Computed values

WMoCo6 (P-6m2, hexagonal); DFT (r2SCAN); magnetic moment per atom 0.45 μB per atom